Calculated properties

Calculations on CaAg(SeO₄)₂ (space group C2/m) with DFT (r2SCAN) yield a magnetic transition temperature (MFA) of 21 K and an asymptotic Curie temperature of -18 K. Calculations on SrNi₂Ir (space group R3m) with DFT (r2SCAN) yield a magnetic transition temperature (MFA) of 184 K, an asymptotic Curie temperature of 179 K and a bandwidth of the spin-wave dispersion of 344 meV.